| Compound | Space group | Theory | Normalized volume derivative of the magnetic moment, (V/M)(dM/dV) | B [GPa] |
|---|---|---|---|---|
| ordered VTe1.5Se0.5 | Pm | r2SCAN+rVV10 | 0.63 | 34.8 |
| PdNi4Mo | F-43m | r²SCAN | 4.30 | 241 |
| Co3W | P-6m2 | r²SCAN | 0.90 | 223 |
| ZrMn6AlSn5 | P-6m2 | r²SCAN | 1.02 | 70.5 |
| MoTi4 | I4/m | r²SCAN | 5.22 | 120 |
| MnMgF4 | C2/c | r2SCAN+U | 0.03 | 83.0 |
| Nb3NiS6 | P6_322 | r²SCAN | 0.59 | 84.7 |
| PtNi | I4/mmm | r²SCAN | 0.69 | 237 |
| Co3Pd4 | C2/m | r²SCAN | 0.01 | 173 |
| AlCoRh2 | Fm-3m | r²SCAN | 0.36 | 219 |
| IrFeTi6 | I4/mmm | r²SCAN | 5.87 | 130 |
| Hf2CoLaN4 | Cmcm | r²SCAN | 0.50 | 209 |